DFT results

With DFT-r2SCAN, we obtain for the 119Sn Mössbauer spectrum of La4Ga2Sn5 (P2/m) a site-averaged isomer shift δ_IS (CaSnO3 or SnO2 reference) of 2.10 mm/s.
Calculations on RbInS2 (No. 15) with DFT-HSE06 yield a theoretical energy gap of 3.3 eV.
Calculations on NaClF2 (R-3m) with DFT-r2SCAN yield a shortest Cl–F distance of 1.88 Å and a shortest Na–F distance of 2.34 Å.
With r2SCAN+U, we obtain for Sc2V3O8 (No. 2) a shortest V–O distance of 1.83 Å and a shortest Sc–O distance of 2.08 Å.
With DFT-r2SCAN, we obtain for TaVRhPt (No. 47) a density of states at the Fermi level with spin-orbit coupling of 0.55 per eV per atom and a SOC-corrected cohesive energy of 6.25 eV per atom.
Calculations on CePdPb (No. 189) with DFT-r2SCAN yield a d ln M/d ln V of 0.22 and a hydrostatic bulk modulus of 81.0 GPa.
Calculations on K2LiCrBr6 (P-3m1) with r2SCAN+U+rVV10 yield an in-plane (ab) hole effective mass of 1.1 m_e and a hole eff. mass (c direction) of 2.4 m_e.
With r2SCAN+rVV10, we obtain for YBi2Cu2O4Te2 (No. 139) a cell volume per atom of 18 Å3/atom.
With DFT-r2SCAN, we obtain for W2Ru5Ir (No. 38) a formation enthalpy of -0.1 eV per atom.
Calculations on RbFeSeS (No. 71) with DFT-HSE06 yield a theoretical energy gap of 2.3 eV.
With DFT-r2SCAN, we obtain for Ti5VC6 (No. 12) an average Ti Bader charge of 1.78 e, an average V Bader charge of 1.66 e and an average C Bader charge of -1.76 e.
Calculations on C3H14Cl5N (No. 9) with r2SCAN+rVV10 yield an energy above the ground-state hull of 50 meV atom⁻¹, a cohesive energy E_c of 3.36 eV per atom and a density of 1.45 g/cm^3.